reaction (CH3)2NNH2* → N(CH3)2* + NH2* on Ru(0001) precovered with 2.9 tmm per nm², 1.02 nm² cell, tmm: trimethylenemethane / harmonic transition-state theory on optB88-vdW//rev-vdW-DF2 (remark: the same calculation in rev-vdW-DF2 missed its lab check on clean surfaces' barriers; may be too fast, as any rise to the separated fragments isn't counted) / base-10 logarithm of the forward reaction rate constant in s⁻¹ at 200 °C 7.7 / base-10 logarithm of the forward reaction rate constant in s⁻¹ at 300 °C 8.5 / base-10 logarithm of the forward reaction rate constant in s⁻¹ at 400 °C 9.1
reaction Zr(CH3O)(MeCp)2(CH3)* + H* → Zr(MeCp)2(CH3)* + CH3OH* on Al-terminated D023-ZrAl3(110) / harmonic transition-state theory on RPBE//rev-vdW-DF2 (remark: the saddle is only one stage's, and another may be higher; the barrier may be too low, as DFT didn't follow the whole path; DFT didn't follow the whole path) / log10 of the forward rate coefficient in s⁻¹ per surface site at 200 °C, for unit coverages of the reactants -6.1 / log10 of the forward rate coefficient in s⁻¹ per surface site at 300 °C, for unit coverages of the reactants -2.6 / log10 of the forward rate coefficient in s⁻¹ per surface site at 400 °C, for unit coverages of the reactants -0.2 / lg(k$_{rev}$/s⁻¹) at 300 °C, site-normalised, unit coverages 3.0
reaction Sc(Me-amd)3* → Sc(CH3NC(CH3)NCH2)(Me-amd)2* + H* on Al/Sc-terminated Al3Sc(111) precovered with 6.9 H per nm², 2.03 nm² cell, Me-amd: N,N'-dimethylacetamidinate / harmonic transition-state theory on r2SCAN+rVV10//rev-vdW-DF2 (remark: the same calculation in rev-vdW-DF2 missed its lab check on clean surfaces' barriers; the layer rearranges into a higher form than its reference, and a lower one may exist; the search may have missed a lower arrangement of the layer; may be too fast, as any rise to the separated fragments isn't counted) / base-10 logarithm of the forward reaction rate constant in s⁻¹ at 200 °C 1.5 / base-10 logarithm of the forward reaction rate constant in s⁻¹ at 300 °C 3.6 / base-10 logarithm of the forward reaction rate constant in s⁻¹ at 400 °C 5.0 / common logarithm of the reaction probability per surface collision from the gas phase at 300 °C, layer blocking not included -2.8
elementary step SiH$_3$Cl(ads) → SiH$_2$Cl(ads) + H(ads) on CO-precovered (5.7 nm⁻²) δ-Ni$_2$Si(100) with Ni termination, indexed in the b < a < c setting, 1.05 nm² cell / harmonic transition-state theory on rev-vdW-DF2 (remark: this method missed its lab check on clean surfaces' barriers; the layer rearranges into a higher form than its reference, and a lower one may exist; it may split as it lands) / base-10 logarithm of the forward reaction rate constant in s⁻¹ at 200 °C 12.9 / base-10 logarithm of the forward reaction rate constant in s⁻¹ at 300 °C 13.0 / base-10 logarithm of the forward reaction rate constant in s⁻¹ at 400 °C 13.0